DFT results

Formula  Space group  System  Method  Remark  Result
Ru  P6_3/mmc, hexagonal  freestanding 1.71-nm-thick (0001)-oriented thin film, 8-monolayer film, J ∥ [11-20], 300 K  PBEsol on rescaled r2SCAN geometries  not checked against measurements  width-normalised Sharvin conductance G_Sh/W 33.8 G₀/nm; area-specific ballistic conductance G_bal/A 1.54 ×10¹⁵ S/m²; ballistic conductance per unit area normalised by its bulk value 1.05; (σ/τ)/(σ/τ)_bulk at equal constant τ 0.905
reaction Rh(EtCp)(cod)* → Rh(cod)* + (EtCp)* on Rh(111)  -  cod: 1,5-cyclooctadiene  harmonic transition-state theory on RPBE//rev-vdW-DF2  the path may rise further; only an estimate, as no saddle converged; the reactant is unbound in this method, so this means little  log₁₀ of the forward rate constant k_f (s⁻¹) at 200 °C 4.7; log₁₀ of the forward rate constant k_f (s⁻¹) at 300 °C 6.0; log₁₀ of the forward rate constant k_f (s⁻¹) at 400 °C 7.0
zinc-blende SiGe  -  migration of the bromine interstitial, an ordered alloy, path: the lowest for long-range travel, charge -1  HSE06 hybrid DFT  not checked against measurements  barrier height for migration 1.44 eV
NiCl2(10-14) slab  -  reaction Ni(NMe3)* + NMe3(g) → Ni(NMe3)2* at a top Ni atom (originally bonded to 5 Cl), surface area of 1.44 nm² per cell  rev-vdW-DF2//r2SCAN+rVV10  not checked against measurements  ΔE_rxn for the ligand-uptake step 0.23 eV
CO2⁺ formation from gas-phase O2CH (e⁻ + O2CH → CO2⁺ + H + 2e⁻)  -  parent molecule: the neutral radical of the formato ligand  B2GP-PLYP-D3(BJ)//ωB97X-D3(BJ)  not checked against measurements  reaction threshold energy from thermochemistry at 0 K 13.13 eV
substitutional Sn on the Mo site in freestanding 2H-MoTe2 monolayer  -  -  r2SCAN+rVV10  not checked against measurements  formation energy when neutral (from α-Sn and bcc Mo) 3.09 eV
gas-phase dissociation Htriaz → (CH3)2CHNNNH + iPr  -  parent molecule: 1,3-diisopropyltriazene  PBE0-D3(BJ)//ωB97X-D3(BJ)  not checked against measurements  bond cleavage energy at 0 K 3.04 eV
amorphous-phase Al2SiO5  -  one He atom, min.-energy site, 1 cell, d(center–nearest atom) = 2.5 Å in pristine glass, min. contact d(He···O) = 2.65 Å  r2SCAN+rVV10  not checked against measurements; a learned potential made the glass; bonds of the glass change; counted from a lower form of the glass  incorporation energy relative to the isolated gas species (negative if bound) 0.05 eV; change in zero-point energy on dissolution 0.04 eV
ScSn2  I41/amd  r2SCAN structure  DFT (PBEsol)  -  average Fermi velocity 5.93 ×10⁵ m/s
HfO2  -  recoiling Hf atom, monoclinic baddeleyite structure, axes a < b < c, β = 99°, bonded to 7 O, 192-atom cell at 0 K, kicked along [1 0.27 -0.19], 39° from pointing at a bonded neighbour, on a line that passes 0.9 Å from the O atom 4.3 Å ahead, one trajectory after a recoil of 11.9 eV  r2SCAN molecular dynamics  may be off, as a trajectory didn't conserve energy well  potential energy relative to the perfect crystal at 93.45 fs 9.37 eV; potential energy relative to the perfect crystal at 138.45 fs 8.69 eV; potential energy relative to the perfect crystal at 205.95 fs 7.12 eV; potential energy relative to the perfect crystal at 310.94 fs 6.44 eV; potential energy relative to the perfect crystal at 464.69 fs 5.76 eV; potential energy relative to the perfect crystal at 693.43 fs 4.83 eV
Ge  -  Cr_Ge defect, total spin moment of 2 μB in the 0 charge state and 3 μB in the -1 charge state  r2SCAN meta-GGA  may be a broken-symmetry spin state; such energies were too low in their lab check  vertical photoluminescence energy for electron capture at charge 0 0.12 eV; vertical electron photoionization energy of the defect in charge state -1 0.24 eV; vertical emission energy for radiative hole capture at charge state -1 0.21 eV; Franck-Condon photoionization energy for hole release from charge 0 0.32 eV
α-quartz SiO2  P3221  Ge on Si's site next to interstitial O, charge -1, spin 1/2, about C1 symmetry, nucleus: O with 1 Si at 1.79 Å, 1 Ge at 1.81 Å and 1 O at 2.04 Å, part of the defect, 2.04 Å from the atom with the most spin  r2SCAN on HSE06 geometries  -  quadrupolar coupling constant χ of oxygen-17 7.04 MHz; Voronoi spin population of the atom 0.474 electrons